Relaxed structures from a DFT study of these cases:
- an O vacancy with added 2 H near the interface of amorphous SiO2 on amorphous InGaZnO4
- an O vacancy near the interface of amorphous SiO2 on amorphous InGaZnO4

They can include metastable forms and reference structures, such as a clean host or a free molecule. Learned potentials proposed many of the starting structures, and made any amorphous part.

A periodic cell (Ga20H2In20O149Si35Zn20, charge +2), relaxed in r2SCAN:
246
Lattice="11 0 0 0 11 0 0 0 26.3236" pbc="T T T"
Si 9.348 10.1 0.134
O 7.655 9.956 0.197
O 4.731 10.253 0.223
O 6.738 1.884 0.396
O 1.583 7.445 0.508
O 9.762 0.55 0.599
Zn 8.836 2.162 0.634
O 4.682 3.744 0.579
Zn 0.483 5.764 0.566
Ga 6.319 0.151 0.733
O 2.188 2.505 0.733
O 2.046 10.398 0.807
In 5.455 5.785 0.914
O 9.575 5.991 1.011
O 6.67 7.474 1.191
O 10.041 9.015 1.161
Ga 0.939 8.73 1.835
Zn 3.046 3.876 1.948
In 8.673 7.561 1.901
In 1.894 1.01 2.175
O 1.086 4.724 2.209
O 9.052 3.201 2.251
O 6.133 10.847 2.525
Zn 4.663 9.399 2.583
O 4.342 5.407 2.674
O 2.739 8.454 2.78
Ga 10.698 3.63 2.878
O 10.987 7.501 3.087
O 0.76 10.248 3.136
O 6.075 2.865 3.229
O 3.529 10.926 3.277
O 0.475 2.035 3.364
O 3.181 2.542 3.435
Zn 7.915 2.482 3.583
Zn 3.713 7.012 3.691
O 8.205 8.574 3.689
Ga 5.577 4.532 3.794
Zn 0.855 5.933 3.844
In 5.019 1.233 3.94
Zn 7.441 10.309 3.888
O 7.047 5.636 3.959
Ga 2.302 9.795 4.088
O 5.165 8.267 4.204
O 8.62 0.855 4.457
O 10.36 4.548 4.522
In 10.7 0.532 4.576
In 9.989 8.169 4.801
O 2.448 6.205 4.91
Zn 6.85 7.435 4.855
Ga 2.582 2.248 5.166
O 6.125 10.906 5.28
O 1.754 0.612 5.39
In 8.382 4.95 5.435
O 4.809 4.615 5.467
O 7.323 3.095 5.71
O 2.677 9.029 5.686
O 10.651 9.842 5.779
O 4.312 1.932 5.904
O 8.609 6.979 5.899
Zn 4.972 9.284 5.94
O 0.204 6.996 6.123
O 1.927 3.634 6.23
Ga 3.189 5.045 6.242
Zn 10.965 3.79 6.289
In 7.581 1.089 6.423
H 10.556 2.109 6.35
Ga 1.904 7.547 6.495
Ga 5.634 3.517 6.773
O 6.186 7.937 6.91
In 1.986 10.494 7.216
O 9.482 4.757 7.297
O 3.022 6.417 7.438
O 8.209 10.414 7.367
Ga 9.992 6.642 7.517
Ga 4.465 0.979 7.604
O 6.641 4.936 7.637
Zn 10.053 9.793 7.646
O 4.232 10.159 7.552
O 6.076 1.856 7.819
O 4.055 3.983 7.927
Ga 7.492 8.8 7.88
O 2.712 1.332 8.115
Zn 10.665 1.782 8.121
O 1.556 8.64 8.17
O 8.743 2.248 8.327
Zn 5.62 6.609 8.298
O 9.193 8.122 8.332
O 0.306 0.033 8.393
Ga 2.497 3.099 8.509
Ga 7.976 4.023 8.589
O 0.671 3.324 8.793
O 0.332 6.173 8.795
H 8.488 1.661 9.118
In 2.243 6.958 9.398
O 4.325 7.595 9.463
O 6.78 9.154 9.562
Ga 10.785 4.693 9.701
In 4.665 9.557 9.727
O 4.751 0.631 9.752
Zn 4.878 4.291 9.821
Ga 6.261 1.574 9.941
O 6.651 3.392 9.925
O 8.942 4.863 9.943
Zn 0.893 9.61 9.986
O 3.223 3.029 10.283
O 7.879 0.876 10.396
O 6.243 6.109 10.406
O 3.456 5.583 10.588
O 2.744 10.076 10.745
In 8.329 9.783 10.787
O 10.318 10.372 10.84
In 3.001 1.093 10.983
O 1.353 7.968 11.091
Ga 7.906 5.865 11.179
O 0.562 4.976 11.346
Ga 4.752 6.769 11.314
O 9.847 2.551 11.448
Zn 2.392 4.259 11.535
O 8.962 7.278 11.638
Ga 10.589 0.898 11.868
O 5.896 1.952 11.941
In 7.873 2.707 11.892
O 1.262 1.65 12.021
O 4.743 8.538 12.021
In 0.11 6.902 12.365
O 7.529 4.663 12.55
Zn 10.705 3.842 12.687
O 7.532 9.598 12.696
In 2.668 8.919 12.752
O 3.643 1.091 13.007
O 4.556 5.786 13.064
Si 5.192 1.467 13.347
O 9.9 0.062 13.422
O 2.161 6.876 13.418
Zn 8.503 8.017 13.43
O 2.456 4.181 13.462
Ga 5.743 9.217 13.531
O 10.21 5.507 13.66
O 10.39 8.421 13.68
O 1.358 10.198 13.741
O 5.934 0.11 13.848
Zn 7.913 0.183 13.907
Si 3.105 5.641 13.906
In 1.961 2.03 14.023
O 8.255 2.116 13.998
In 6.017 4.476 13.976
O 10.896 2.684 14.203
Si 10.832 9.906 14.155
O 5.237 2.681 14.375
O 6.764 7.846 14.386
O 4.071 9.177 14.519
Si 9.482 2.577 15.004
Si 9.784 5.486 15.229
O 9.075 4.059 15.531
O 3.488 5.63 15.47
O 8.733 6.709 15.508
O 6.401 5.462 15.634
Si 7.101 6.877 15.683
O 10.383 10.052 15.715
O 2.231 2.043 15.973
O 0.105 5.641 16.127
Si 4.032 9.64 16.103
O 9.693 1.564 16.235
O 5.379 10.492 16.348
O 7.899 10.752 16.427
O 2.744 10.517 16.502
Si 9.504 0.016 16.67
O 4.462 3.694 16.974
Si 3.669 5.09 17.001
O 6.665 7.596 17.051
O 4.139 8.384 17.102
Si 2.496 1.002 17.151
Si 6.518 0.137 17.262
O 6.305 1.74 17.348
O 2.173 4.935 17.621
Si 0.65 5.489 17.636
Si 4.987 2.512 17.931
O 4.572 6.058 17.944
Si 5.261 7.513 17.883
O 3.797 1.416 18.044
O 1.24 0.959 18.159
O 9.908 10.77 18.198
O 0.627 6.978 18.277
O 10.663 4.522 18.488
O 6.516 10.529 18.762
Si 10.928 0.718 19.047
O 10.082 2.071 19.311
O 5.715 8.08 19.338
O 5.395 3.125 19.377
O 2.642 8.07 19.635
Si 1.182 7.369 19.733
Si 10.392 3.576 19.775
Si 5.879 9.601 19.925
O 4.353 9.97 20.345
O 0.343 0.033 20.436
O 3.173 4.058 20.4
O 0.189 8.401 20.485
Si 4.752 3.877 20.643
O 1.332 6.016 20.597
O 0.714 3.484 20.689
O 9.179 4.147 20.716
O 5.332 5.377 20.872
Si 3.361 8.814 20.89
Si 1.818 4.567 21.089
Si 0.638 9.725 21.321
O 6.726 9.737 21.288
O 2.199 9.559 21.732
O 4.098 7.663 21.783
O 4.995 3.018 21.991
Si 5.068 6.406 22.091
Si 8.867 3.967 22.292
O 7.571 3.046 22.531
O 6.527 6.967 22.471
O 1.986 4.677 22.688
O 10.836 9.854 22.697
O 6.086 0.839 22.85
Si 6.751 10.365 22.8
O 8.949 8.047 22.907
Si 6.133 2.436 22.971
O 10.19 3.394 23.025
O 8.592 5.402 23.078
O 8.329 10.606 23.122
O 4.434 5.543 23.344
Si 7.906 6.882 23.259
Si 9.465 9.51 23.424
Si 2.983 5.024 23.89
O 6.067 9.413 23.9
O 5.794 2.884 24.502
Si 10.611 3.393 24.59
O 2.411 6.302 24.73
O 0.782 2.305 24.831
O 3.02 3.66 24.792
O 7.627 6.924 24.874
O 9.764 9.523 25.008
O 2.879 9.055 25.099
O 3.047 0.889 25.18
O 10.948 4.887 25.186
Si 2.292 2.342 25.432
O 9.182 3.129 25.357
In 8.752 5.238 25.621
In 6.229 8.425 25.646
Si 2.795 7.534 25.705
Si 3.159 10.435 25.937
Si 5.973 3.202 26.071
O 4.349 7.256 26.198
O 6.918 4.531 26.308

A periodic cell (Ga20H2In20O149Si35Zn20, charge +2), relaxed in r2SCAN:
246
Lattice="11 0 0 0 11 0 0 0 26.3236" pbc="T T T"
O 6.893 4.564 0.013
O 4.67 10.325 0.118
O 7.565 10.003 0.208
Si 9.253 10.136 0.17
O 6.668 1.935 0.421
Zn 8.783 2.261 0.526
Zn 0.46 5.778 0.495
O 4.628 3.841 0.571
O 1.533 7.486 0.567
Ga 6.209 0.2 0.722
O 9.594 0.583 0.744
O 2.167 2.626 0.68
In 5.418 5.847 0.934
O 9.565 6.055 0.891
O 2.032 10.5 0.899
O 6.671 7.486 1.154
O 9.973 9.06 1.182
In 8.662 7.514 1.924
Zn 3.012 3.995 1.953
Ga 0.819 8.67 1.954
O 9.092 3.37 2.078
In 2.026 1.165 2.152
O 1.107 4.806 2.158
H 9.146 0.632 2.412
O 5.928 10.853 2.495
O 4.306 5.493 2.716
Zn 4.513 9.452 2.695
Ga 10.732 3.678 2.79
O 2.606 8.531 2.885
O 10.795 7.454 3.077
O 0.46 2.021 3.194
O 5.991 2.918 3.208
O 8.758 0.742 3.326
O 3.417 0.005 3.405
O 3.159 2.607 3.443
Zn 7.897 2.635 3.361
O 0.446 10.015 3.522
O 8.104 8.56 3.646
Zn 7.394 10.316 3.7
Ga 5.523 4.57 3.831
Zn 3.636 7.066 3.756
Zn 0.765 5.977 3.858
In 5.037 1.276 4.038
O 6.992 5.66 4.025
Ga 2.167 9.903 4.211
O 5.112 8.308 4.271
O 10.422 4.579 4.438
In 10.595 0.764 4.608
In 9.932 8.534 4.727
Zn 6.869 7.465 4.904
O 2.329 6.28 4.964
O 6.365 0.018 5.217
Ga 2.525 2.229 5.166
O 7.825 2.926 5.312
In 8.474 4.949 5.347
O 1.609 0.613 5.469
O 4.714 4.562 5.488
O 8.726 7.001 5.799
O 2.716 9.173 5.773
O 9.474 10.416 5.789
H 10.326 2.12 5.94
O 4.165 1.799 5.963
Zn 4.974 9.297 5.989
O 1.803 3.643 6.092
O 0.189 7.647 6.146
Zn 10.882 3.669 6.298
Ga 3.047 5.039 6.261
In 7.822 1.115 6.383
Ga 1.958 7.679 6.532
Ga 5.404 3.57 6.923
O 6.25 7.956 6.926
O 9.565 4.838 7.229
Ga 9.976 6.826 7.349
O 3.074 6.508 7.402
In 2.05 10.639 7.369
O 6.133 1.964 7.548
O 6.634 4.843 7.608
O 4.322 10.149 7.6
Zn 9.842 10.119 7.748
Ga 4.599 0.945 7.777
O 3.842 4.051 7.856
O 7.726 10.715 8.003
Ga 7.414 8.832 8.059
O 8.732 2.186 8.173
Zn 5.518 6.482 8.168
O 9.192 8.327 8.207
O 1.709 8.775 8.287
O 0.248 0.197 8.381
O 2.856 1.314 8.441
Ga 8.02 3.906 8.531
O 0.362 6.341 8.627
Ga 2.533 3.114 8.713
O 0.7 3.371 8.827
Zn 10.426 1.811 9.109
Ga 7.073 1.097 9.305
In 2.326 7.015 9.4
Ga 10.793 4.874 9.517
O 4.489 7.487 9.473
O 5.214 0.596 9.667
O 8.949 4.901 9.818
O 6.873 8.802 9.816
O 6.945 2.968 9.874
In 4.844 9.488 9.852
Zn 0.978 9.572 10.002
O 3.407 3.069 10.426
Zn 5.289 3.718 10.598
O 6.148 5.588 10.651
O 3.215 5.71 10.735
O 2.951 10.05 10.763
O 10.379 10.232 10.803
O 7.817 0.461 10.874
In 3.219 1.062 10.954
O 9.892 2.302 11.135
O 1.41 7.991 11.141
In 8.46 9.399 11.055
O 0.463 4.963 11.25
Ga 7.931 5.676 11.222
Ga 4.736 6.59 11.334
Zn 2.305 4.264 11.562
O 8.877 7.191 11.672
In 7.856 2.363 11.801
Ga 10.684 0.739 11.864
O 1.346 1.526 11.885
O 4.811 8.374 12.035
O 5.739 2.481 12.229
Zn 10.448 3.799 12.445
In 0.277 6.822 12.42
O 7.844 4.383 12.558
In 2.753 8.866 12.757
O 3.633 1.116 13.04
O 7.651 9.359 12.994
O 4.623 5.544 13.093
O 2.272 6.806 13.431
O 9.947 10.95 13.391
O 5.957 0.078 13.502
Si 5.157 1.49 13.463
O 2.427 4.123 13.487
Ga 5.804 9.079 13.53
O 10.28 5.433 13.619
Zn 8.549 7.72 13.613
O 10.441 8.304 13.669
O 1.39 10.102 13.737
Zn 7.906 0.058 13.949
O 10.829 2.599 13.921
In 6.143 4.158 13.92
Si 3.176 5.534 13.928
In 1.919 2.022 13.952
O 8.244 1.979 13.966
Si 10.865 9.794 14.141
O 6.6 7.576 14.403
O 4.131 9.177 14.488
O 5.261 2.47 14.711
Si 9.518 2.471 14.884
Si 9.816 5.38 15.168
O 8.688 6.565 15.386
O 9.153 3.938 15.468
O 3.479 5.606 15.506
O 6.451 5.166 15.61
Si 7.029 6.631 15.659
O 10.372 9.927 15.696
O 2.106 1.974 15.928
O 9.85 1.48 16.106
O 0.088 5.637 16.102
Si 4.105 9.668 16.059
O 5.427 10.595 16.203
O 7.924 10.807 16.362
O 2.781 10.482 16.464
Si 9.548 10.972 16.614
Si 3.619 5.092 17.041
Si 2.479 0.963 17.105
O 4.4 3.7 17.057
O 6.71 7.335 17.068
O 4.307 8.446 17.08
Si 6.536 0.181 17.205
O 6.324 1.77 17.402
O 2.115 4.956 17.647
Si 0.6 5.52 17.624
Si 4.964 2.497 17.95
Si 5.311 7.471 17.89
O 3.794 1.378 17.978
O 4.491 6.089 17.98
O 1.264 0.88 18.168
O 0.56 7.023 18.233
O 9.902 10.772 18.159
O 10.59 4.572 18.465
O 6.515 10.481 18.663
Si 10.917 0.72 19.02
O 10.095 2.096 19.231
O 5.773 8.062 19.333
O 5.331 3.07 19.427
O 2.584 8.137 19.552
Si 10.339 3.602 19.735
Si 1.134 7.421 19.679
Si 5.882 9.606 19.87
O 4.345 9.978 20.246
O 0.252 0.068 20.448
O 3.113 4.062 20.415
O 1.314 6.068 20.532
O 0.15 8.438 20.465
O 0.646 3.553 20.674
Si 4.688 3.871 20.66
O 9.092 4.135 20.652
Si 3.324 8.859 20.806
O 5.281 5.373 20.857
Si 1.762 4.625 21.07
O 6.702 9.814 21.242
Si 0.601 9.757 21.31
O 4.048 7.694 21.694
O 2.181 9.618 21.663
O 4.917 3.046 22.033
Si 5.02 6.449 22.036
Si 8.8 4.009 22.236
O 6.486 7.023 22.382
O 7.503 3.1 22.52
O 1.916 4.794 22.668
O 10.836 9.849 22.716
Si 6.739 10.411 22.766
O 6.056 0.875 22.87
O 10.142 3.446 22.945
O 8.905 8.103 22.941
Si 6.081 2.474 22.987
O 8.544 5.46 23.001
O 8.324 10.669 23.06
Si 7.841 6.932 23.212
O 4.375 5.636 23.32
Si 9.437 9.57 23.426
Si 2.929 5.105 23.869
O 6.094 9.423 23.857
O 5.755 2.929 24.519
Si 10.557 3.448 24.509
O 2.978 3.712 24.724
O 0.721 2.362 24.793
O 2.368 6.349 24.774
O 7.517 6.927 24.817
O 9.701 9.658 25.021
O 10.893 4.93 25.115
O 2.747 9.115 25.145
O 2.941 0.938 25.163
O 9.11 3.169 25.238
Si 2.235 2.417 25.387
In 8.688 5.281 25.556
In 6.181 8.467 25.634
Si 2.731 7.593 25.751
Si 3.076 10.503 25.949
Si 5.921 3.263 26.085
O 4.292 7.341 26.236

A periodic cell (Ga20H2In20O149Si35Zn20, charge +3, net moment 1 μB), relaxed in r2SCAN:
246
Lattice="11 0 0 0 11 0 0 0 26.3236" pbc="T T T"
O 7.6 10.022 0.145
Si 9.288 10.123 0.075
O 4.673 10.333 0.146
O 6.723 1.956 0.451
Zn 8.855 2.238 0.493
Zn 0.513 5.829 0.465
O 1.549 7.543 0.534
O 9.695 0.571 0.601
Ga 6.243 0.212 0.662
O 2.138 2.556 0.743
O 4.672 3.796 0.65
O 2.024 10.458 0.841
In 5.434 5.857 0.933
O 9.622 6.04 0.967
O 9.986 9.073 1.129
O 6.699 7.502 1.156
Ga 0.885 8.844 1.844
In 8.71 7.549 1.909
O 9.194 3.346 2.039
Zn 3.026 3.949 1.95
O 1.167 4.878 2.148
H 9.299 0.453 2.238
In 1.923 1.08 2.209
O 5.992 10.856 2.442
Zn 4.558 9.451 2.572
O 4.375 5.487 2.732
Ga 10.784 3.768 2.795
O 2.711 8.544 2.809
O 8.9 0.566 3.147
O 10.904 7.685 3.142
O 0.689 10.36 3.191
Zn 8.099 2.468 3.317
O 3.507 0.002 3.379
O 0.564 2.194 3.374
O 3.265 2.618 3.45
O 6.241 2.886 3.54
Zn 7.469 10.27 3.565
Zn 3.686 7.097 3.714
O 8.119 8.494 3.668
Ga 5.59 4.572 3.825
Zn 0.788 6.103 3.796
In 5.079 1.255 3.974
O 7.114 5.566 4.012
Ga 2.224 9.893 4.119
O 5.182 8.302 4.235
O 10.496 4.665 4.457
In 10.584 0.836 4.593
O 2.368 6.315 4.921
Zn 6.885 7.354 4.867
In 9.857 8.406 4.86
O 6.466 10.973 5.127
Ga 2.613 2.264 5.164
O 8.769 2.42 5.173
O 1.677 0.676 5.429
In 8.478 4.776 5.433
O 4.792 4.634 5.495
O 2.496 9.119 5.699
Zn 5.224 9.491 5.799
O 9.657 10.36 5.792
O 4.313 1.913 5.945
O 8.652 6.895 5.875
Ga 3.153 5.136 6.125
Zn 0.053 3.758 6.19
O 0.148 7.394 6.154
O 2.044 3.663 6.297
In 7.902 0.953 6.39
H 10.9 2.125 6.481
Ga 1.875 7.658 6.578
Ga 5.439 3.374 6.79
O 6.261 8.045 6.909
O 7.059 4.278 7.031
O 9.719 4.752 7.253
O 4.29 10.152 7.343
In 2.131 10.59 7.26
O 3.116 6.496 7.4
Ga 9.953 6.686 7.42
O 6.237 1.744 7.539
Zn 9.898 9.999 7.845
Ga 4.661 0.846 7.859
Zn 4.827 7.312 7.87
O 7.847 10.594 8.041
O 4.222 3.992 8.081
Zn 10.716 1.863 8.237
O 9.205 8.215 8.249
Ga 7.437 8.745 8.156
O 0.38 0.066 8.33
O 8.779 2.032 8.262
O 1.692 8.717 8.251
O 2.907 1.317 8.384
Ga 8.112 3.774 8.482
Ga 2.632 3.148 8.595
O 0.355 6.279 8.715
O 0.813 3.355 8.913
Ga 7.166 1.087 9.293
In 2.165 7.058 9.522
Ga 10.782 4.778 9.58
O 4.257 7.729 9.607
O 5.262 0.533 9.677
O 8.903 4.925 9.747
O 6.864 3.011 9.816
O 6.871 8.776 9.903
Zn 5.149 4.027 9.951
Zn 0.992 9.686 9.993
In 4.917 9.562 10.247
O 3.379 3.091 10.398
O 6.087 5.717 10.568
O 3.206 5.692 10.666
O 10.3 10.319 10.677
O 2.89 10.123 10.84
In 3.052 1.141 10.919
O 7.758 0.518 10.963
Ga 7.87 5.746 11.125
In 8.463 9.422 11.119
O 1.314 8.094 11.202
O 9.748 2.512 11.312
O 0.437 4.997 11.303
Ga 4.665 6.622 11.339
Zn 2.283 4.257 11.543
Ga 10.505 0.872 11.7
O 8.852 7.218 11.678
In 7.741 2.506 11.787
O 1.212 1.58 11.871
O 4.755 8.406 12.132
In 0.163 6.854 12.416
O 5.697 2.538 12.469
O 7.715 4.523 12.519
Zn 10.437 3.843 12.564
In 2.643 8.915 12.841
O 3.538 1.1 13.016
O 7.562 9.366 13.025
O 4.513 5.63 13.086
O 9.87 0.007 13.268
O 2.167 6.829 13.446
Si 5.028 1.426 13.507
O 2.362 4.125 13.475
O 5.861 0.063 13.607
O 10.371 8.386 13.629
O 10.194 5.481 13.664
Zn 8.492 7.734 13.652
Ga 5.735 9.07 13.657
Zn 7.873 0.13 13.816
In 6.055 4.323 13.814
O 1.315 10.215 13.786
In 1.77 1.961 13.931
Si 3.064 5.549 13.934
O 8.15 2.036 13.999
O 10.772 2.647 14.074
Si 10.768 9.888 14.092
O 6.54 7.578 14.467
O 4.03 9.17 14.562
O 5.114 2.56 14.687
Si 9.403 2.51 14.951
Si 9.751 5.403 15.219
O 8.633 6.6 15.438
O 9.043 3.986 15.514
O 3.421 5.585 15.506
O 6.393 5.15 15.587
O 10.243 10.01 15.628
Si 6.977 6.615 15.711
O 2.345 1.927 15.835
O 0.038 5.627 16.135
Si 4.014 9.634 16.147
O 9.686 1.518 16.181
O 5.321 10.586 16.264
O 7.831 10.757 16.443
O 2.694 10.43 16.594
Si 9.441 10.985 16.636
O 4.389 3.667 17.034
Si 3.569 5.047 17.036
Si 2.469 0.971 17.113
O 6.647 7.269 17.135
O 4.254 8.395 17.129
Si 6.456 0.149 17.26
O 6.256 1.747 17.413
O 2.07 4.863 17.633
Si 0.568 5.465 17.649
O 1.153 1.057 18.033
Si 4.92 2.49 17.992
O 4.421 6.034 18.005
Si 5.245 7.417 17.95
O 3.738 1.381 18.051
O 9.895 10.746 18.151
O 0.568 6.958 18.273
O 10.557 4.516 18.481
O 6.42 10.466 18.719
Si 10.896 0.733 18.979
O 10.021 2.055 19.294
O 5.299 3.095 19.444
O 5.709 8.024 19.383
O 2.571 8.055 19.625
Si 1.103 7.371 19.729
Si 10.307 3.564 19.766
Si 5.817 9.57 19.923
O 0.394 0.048 20.338
O 4.286 9.937 20.314
O 3.091 4.09 20.44
O 0.115 8.428 20.452
O 1.23 6.038 20.625
O 0.632 3.507 20.685
Si 4.663 3.885 20.691
O 9.069 4.12 20.676
O 5.278 5.375 20.896
Si 3.288 8.801 20.88
Si 1.725 4.591 21.116
Si 0.59 9.754 21.269
O 6.658 9.779 21.279
O 2.133 9.548 21.727
O 4.026 7.661 21.78
O 4.895 3.048 22.056
Si 5.011 6.423 22.098
Si 8.785 3.991 22.26
O 6.465 7.004 22.466
O 7.487 3.084 22.555
O 10.749 9.947 22.615
O 1.906 4.713 22.719
Si 6.675 10.4 22.792
O 6.004 0.869 22.873
O 8.895 8.099 22.859
Si 6.057 2.465 23.005
O 10.142 3.437 22.952
O 8.546 5.446 23.012
O 8.251 10.655 23.116
Si 7.866 6.92 23.215
O 4.37 5.582 23.365
Si 9.403 9.565 23.367
Si 2.918 5.072 23.91
O 6.002 9.431 23.884
O 5.735 2.897 24.549
Si 10.562 3.466 24.511
O 0.713 2.375 24.826
O 2.967 3.72 24.829
O 2.363 6.347 24.779
O 7.613 6.965 24.837
O 9.731 9.581 24.953
O 10.898 4.952 25.119
O 2.806 9.113 25.094
O 2.947 0.943 25.164
O 9.107 3.207 25.237
Si 2.219 2.4 25.438
In 8.722 5.302 25.609
In 6.211 8.45 25.623
Si 2.755 7.604 25.725
Si 3.096 10.496 25.917
Si 5.944 3.261 26.101
O 4.311 7.333 26.228
O 6.884 4.595 26.308

A periodic cell (Ga20H2In20O149Si35Zn20, charge +3, net moment 1 μB), relaxed in r2SCAN:
246
Lattice="11 0 0 0 11 0 0 0 26.3236" pbc="T T T"
O 6.851 4.59 0.018
Si 9.211 10.136 0.105
O 4.608 10.337 0.144
O 7.528 10.025 0.193
Zn 8.79 2.232 0.38
Zn 0.47 5.823 0.417
O 6.656 1.957 0.463
O 1.509 7.531 0.483
O 4.613 3.812 0.62
Ga 6.161 0.213 0.71
O 9.601 0.58 0.662
O 2.128 2.553 0.695
O 1.945 10.434 0.826
In 5.374 5.856 0.941
O 9.578 6.076 0.929
O 6.631 7.506 1.148
O 9.938 9.086 1.135
Ga 0.82 8.793 1.769
O 9.083 3.387 1.91
Zn 2.98 3.943 1.944
In 8.634 7.565 1.883
O 1.133 4.853 2.065
H 9.075 0.572 2.225
In 1.897 1.096 2.164
O 5.881 10.898 2.494
Zn 4.538 9.456 2.601
Ga 10.694 3.778 2.666
O 4.329 5.476 2.748
O 2.731 8.465 2.758
Zn 7.864 2.597 3.101
O 10.89 7.645 3.085
O 8.7 0.702 3.152
O 0.384 2.131 3.205
O 0.644 10.229 3.233
O 3.362 0.008 3.363
O 3.087 2.619 3.482
O 6.062 2.899 3.562
O 8.071 8.584 3.613
Zn 0.813 6.061 3.744
Zn 7.321 10.331 3.686
Zn 3.697 7.055 3.779
Ga 5.49 4.598 3.922
Ga 2.235 9.728 4.042
In 4.888 1.273 4.113
O 6.954 5.684 4.147
O 10.39 4.747 4.237
O 5.094 8.377 4.327
In 10.524 0.645 4.368
In 9.87 8.526 4.741
O 2.305 6.382 4.944
Zn 6.822 7.537 4.951
O 8.432 2.843 5.115
O 6.346 0.059 5.236
Ga 2.297 2.318 5.164
H 9.404 2.843 5.165
In 8.634 5.157 5.248
O 4.605 4.594 5.542
O 1.17 0.921 5.654
O 8.659 7.165 5.848
O 2.567 9.345 5.756
O 9.432 10.488 5.757
O 3.848 1.6 5.963
Zn 4.999 9.394 6.018
O 1.617 3.758 6.121
O 0.136 7.752 6.213
Ga 2.909 5.122 6.271
In 7.788 1.141 6.401
Ga 1.906 7.825 6.578
Zn 10.895 3.676 7.014
Ga 5.359 3.801 7.047
O 6.265 8.074 7.007
O 9.51 5.056 7.216
O 6.065 2.125 7.322
In 1.976 10.81 7.328
O 2.922 6.573 7.42
Ga 9.95 6.958 7.44
O 4.309 10.218 7.612
Ga 4.558 1.043 7.71
O 6.668 4.942 7.697
Zn 9.899 10.207 7.713
O 9.174 2.506 7.793
O 3.751 4.148 7.885
Ga 7.42 8.979 8.114
O 7.742 10.899 8.107
Zn 5.681 6.585 8.306
O 9.188 8.474 8.272
O 1.727 8.9 8.3
O 0.231 0.266 8.496
O 2.837 1.382 8.529
Ga 8.108 3.948 8.489
Ga 2.552 3.182 8.827
O 0.292 6.457 8.75
O 0.703 3.497 8.905
Zn 10.4 1.832 9.261
In 2.314 7.085 9.423
Ga 6.98 0.946 9.537
O 4.49 7.507 9.485
O 5.158 0.661 9.638
Ga 10.794 5.003 9.687
O 7.094 2.847 9.762
In 4.763 9.521 9.79
O 8.953 4.893 9.879
O 6.839 8.96 9.851
Zn 0.968 9.615 10.025
O 3.475 3.112 10.487
Zn 5.41 3.668 10.604
O 6.135 5.575 10.62
O 3.184 5.767 10.758
O 2.955 10.075 10.796
O 10.377 10.233 10.876
In 3.188 1.091 10.962
O 7.83 0.437 11.053
O 9.916 2.301 11.177
O 1.413 8.028 11.188
In 8.473 9.368 11.155
Ga 7.905 5.686 11.257
O 0.52 4.984 11.361
Ga 4.724 6.591 11.358
Zn 2.395 4.3 11.638
O 8.82 7.207 11.697
Ga 10.705 0.721 11.944
O 1.343 1.565 11.923
In 7.913 2.38 11.889
O 4.816 8.357 12.067
O 5.779 2.412 12.161
Zn 10.555 3.789 12.53
In 0.353 6.839 12.525
O 7.768 4.396 12.579
In 2.78 8.903 12.784
O 3.643 1.118 13.033
O 4.619 5.524 13.105
O 7.665 9.338 13.098
Si 5.178 1.476 13.43
O 5.96 0.064 13.524
O 2.304 6.827 13.494
O 9.94 10.954 13.458
O 2.418 4.14 13.554
O 10.241 5.447 13.639
Ga 5.813 9.044 13.568
Zn 8.557 7.689 13.673
O 10.444 8.308 13.705
O 1.387 10.122 13.755
Zn 7.889 0.054 14.043
In 1.956 2.01 14.001
O 8.259 1.986 14.022
O 10.851 2.578 13.977
In 6.133 4.191 13.985
Si 3.193 5.544 13.983
Si 10.87 9.797 14.189
O 6.581 7.505 14.423
O 4.14 9.168 14.518
O 5.261 2.479 14.663
Si 9.536 2.466 14.944
Si 9.824 5.386 15.207
O 8.697 6.567 15.442
O 9.183 3.939 15.517
O 3.535 5.615 15.547
O 6.488 5.136 15.696
Si 7.035 6.616 15.712
O 10.391 9.913 15.745
O 2.13 1.98 15.971
O 0.125 5.657 16.094
Si 4.112 9.658 16.091
O 9.864 1.467 16.156
O 5.439 10.579 16.224
O 7.933 10.804 16.376
O 2.79 10.48 16.482
Si 9.557 10.957 16.656
Si 2.49 0.954 17.141
O 4.406 3.684 17.079
Si 3.64 5.084 17.082
O 6.711 7.351 17.1
O 4.303 8.436 17.113
Si 6.542 0.173 17.228
O 6.326 1.762 17.416
Si 0.615 5.527 17.627
O 2.127 4.958 17.66
Si 5.312 7.468 17.927
O 3.803 1.364 18.018
Si 4.97 2.486 17.982
O 4.512 6.075 18.023
O 1.262 0.861 18.184
O 0.567 7.023 18.246
O 9.896 10.753 18.201
O 10.586 4.573 18.435
O 6.522 10.473 18.682
Si 10.914 0.721 19.039
O 10.086 2.097 19.212
O 5.774 8.058 19.368
O 5.339 3.067 19.454
O 2.587 8.133 19.568
Si 10.329 3.605 19.706
Si 1.132 7.426 19.695
Si 5.88 9.605 19.89
O 4.343 9.977 20.263
O 3.112 4.087 20.402
O 0.254 0.095 20.476
O 0.15 8.459 20.462
O 0.641 3.557 20.638
O 9.072 4.136 20.61
O 1.299 6.079 20.566
Si 4.682 3.881 20.673
Si 3.32 8.859 20.823
O 5.288 5.377 20.877
Si 1.751 4.621 21.062
Si 0.604 9.77 21.315
O 6.699 9.817 21.258
O 4.026 7.69 21.719
O 2.18 9.627 21.675
O 4.885 3.062 22.055
Si 5.001 6.447 22.055
Si 8.779 4.023 22.194
O 6.447 7.041 22.435
O 7.481 3.12 22.502
O 1.903 4.733 22.669
O 10.831 9.855 22.717
Si 6.728 10.434 22.77
O 6.042 0.895 22.867
O 10.136 3.467 22.888
O 8.532 5.474 22.947
O 8.877 8.118 22.877
Si 6.066 2.492 22.986
O 8.314 10.694 23.057
Si 7.842 6.934 23.192
O 4.354 5.615 23.329
Si 9.415 9.571 23.382
Si 2.911 5.072 23.865
O 6.072 9.466 23.873
O 5.751 2.925 24.534
Si 10.527 3.485 24.452
O 2.335 6.327 24.75
O 0.672 2.395 24.794
O 2.952 3.703 24.765
O 7.564 6.946 24.813
O 9.657 9.614 24.984
O 2.88 0.921 25.135
O 9.056 3.213 25.148
O 10.842 4.964 25.082
O 2.767 9.106 25.067
Si 2.187 2.4 25.392
In 8.671 5.296 25.594
In 6.173 8.45 25.601
Si 2.726 7.591 25.684
Si 3.034 10.485 25.904
Si 5.899 3.272 26.096
O 4.279 7.325 26.188
